Simulation summary

Q: What does r²SCAN+rVV10 give for scheelite-type SrZnF$_4$(101)/rhombohedral Al$_2$O$_3$(01-12)?
A: The ideal work of separation is 1.80 J/m2, the smallest cross-interface atomic separation is 1.81 Å and the dipole potential step across the interface is -0.51 eV.

Task: estimate the r²SCAN+rVV10 result for I4/mcm W5Si3(101) on C2/m Nb6C5(11-1).
Answer: ideal work of separation 4.87 J/m2, smallest cross-interface atomic separation 2.06 Å and work function difference (film minus the substrate) 0.78 eV

Task: estimate the r²SCAN with HSE06 band edges result for Nb3Ga2 on ZnTe(110) (remark: this method failed its lab check).
Answer: φ$_{Bn}$ 1.14 eV and φ$_{Bp}$ 0.82 eV

Task: estimate the HSE06 result for In_Si substitutional impurity at the CoSi(001)∥Si(001) interface (1.35·10¹⁴ at./cm²) (remark: the contact is strongly strained; the reference site may not be converged; an idealized interface; the same calculation in r2SCAN failed its lab check).
Answer: ΔE$_{seg}$ (bulk Si → interface) -1.80 eV, interface segregation energy with respect to a bulk-like site in CoSi -3.13 eV and partition energy in CoSi relative to Si 1.33 eV

Task: estimate the r²SCAN+rVV10 result for P42/mnm SnO2(110) on P42/mbc PdSe(110).
Answer: smallest cross-interface atomic separation 1.85 Å

Task: estimate the r²SCAN with HSE06 band edges result for a film of TaSn$_2$ on 6H-SiC(0001) (remark: this method failed its lab check).
Answer: φ$_{Bn}$ 0.92 eV and φ$_{Bp}$ 1.99 eV

Task: estimate the r²SCAN+rVV10 result for monoclinic HgCdO$_2$(100)/orthorhombic ScAlN$_2$(010) [wurtzite (10-10)].
Answer: ideal work of separation 1.86 J/m2, smallest cross-interface atomic separation 2.09 Å and dipole potential step across the interface 0.93 eV

Q: What does r²SCAN with HSE06 band edges give for Pd2B on InP(001) (remark: this method failed its lab check)?
A: The φ$_{Bn}$ is 0.42 eV and the φ$_{Bp}$ is 0.91 eV.

Task: estimate the r²SCAN+rVV10 result for α-Al(100)/PbFCl-type BaHCl(001) (remark: this method failed a lab check: work of separation).
Answer: ideal work of separation 0.29 J/m2

Q: What does r²SCAN+rVV10 with HSE06 band edges give for the cubic BP(110)/cubic AlAs(110) heterojunction?
A: The valence band lineup (film measured from the substrate) is 0.45 eV and the conduction band lineup (film measured from the substrate) is 0.42 eV.

Task: estimate the r²SCAN+rVV10 result for RuAl(110) on a B-terminated HfB$_2$(0001) (aluminium diboride type) substrate.
Answer: ideal work of separation 4.86 J/m2, interfacial work of adhesion (bounded above by 2γ of the metal) 4.86 J/m2, contact angle 37 deg and interfacial separation 1.82 Å

Q: What does r²SCAN+rVV10 with HSE06 band edges give for the tetragonal AlGaAs$_2$(112) [zincblende (110)]/cubic RbHgF$_3$(110) heterojunction?
A: The valence band lineup (film measured from the substrate) is 1.94 eV and the conduction band lineup (film measured from the substrate) is 1.46 eV.

Task: estimate the r²SCAN+rVV10 result for Fd-3m HfMo2(100) on Fdd2 TiP2S6(100).
Answer: smallest cross-interface atomic separation 2.32 Å and dipole potential step across the interface -1.71 eV

Q: What does r²SCAN+rVV10 give for Pm-3m LaAlO3(110) on Fm-3m PbSe(110)?
A: The ideal work of separation is 0.58 J/m2, the smallest cross-interface atomic separation is 2.44 Å and the dipole potential step across the interface is 0.21 eV.

Task: estimate the r2SCAN result for a film of TaIr$_3$ on β-Ga$_2$O$_3$(100).
Answer: specific interfacial energy 2.10 J/m2

Q: What does dielectric-dependent PBE0 give for a film of a-In$_{0.6}$Nb$_{0.4}$O$_{1.9}$ on 4H-SiC (remark: a learned potential made the glass)?
A: The calculated gate dielectric bandgap is 4.328 eV.

Task: estimate the r²SCAN+rVV10 with HSE06 band edges result for a film of tetragonal MoSi$_2$(101) on hexagonal LaSeF(10-10) (remark: this method failed a lab check: a barrier's change between two metals on one substrate).
Answer: φ$_{Bn}$ 0.54 eV and φ$_{Bp}$ 1.91 eV

Q: What does r²SCAN+rVV10 give for cubic Laves phase ZrW$_2$(111)/tetragonal MgF$_2$(101)?
A: The smallest cross-interface atomic separation is 2.15 Å and the dipole potential step across the interface is 0.12 eV.

Q: What does HSE06+SOC give for the ZnTe/Hg$_{0.6875}$Cd$_{0.3125}$S$_{0.6875}$Te$_{0.3125}$ interface, strained to ZnTe (001)?
A: The conduction band lineup (second layer measured from the first layer) is -1.868 eV, the valence band lineup (first layer measured from the second layer) is 0.255 eV, the calculated energy gap of the first layer is 1.989 eV and the calculated energy gap of the second layer is 0.376 eV.

Task: estimate the r²SCAN with HSE06 band edges result for a film of PdH on 4H-SiC(0001) (remark: this method failed its lab check).
Answer: φ$_{Bn}$ 1.86 eV and φ$_{Bp}$ 1.27 eV

Q: What does r²SCAN+rVV10 give for trigonal Co$_2$AlSi$_2$(11-20)/orthorhombic InOF(011)?
A: The smallest cross-interface atomic separation is 1.78 Å and the dipole potential step across the interface is 0.44 eV.

Q: What does r²SCAN+rVV10 give for cubic HfN(100)/rhombohedral CuAlO$_2$(01-12) (remark: this method failed a lab check: work of separation)?
A: The ideal work of separation is 1.22 J/m2.

Task: estimate the r²SCAN+rVV10 result for monoclinic TaSb$_2$(10-1)/tetragonal SrS$_2$(100).
Answer: smallest cross-interface atomic separation 2.54 Å and dipole potential step across the interface 0.56 eV

Task: estimate the r²SCAN+rVV10 with HSE06 band edges result for a film of orthorhombic V$_2$B$_3$(010) on loellingite FeAs$_2$(101) (remark: this method failed a lab check: a barrier's change between two metals on one substrate).
Answer: φ$_{Bn}$ 0.54 eV and φ$_{Bp}$ 0.78 eV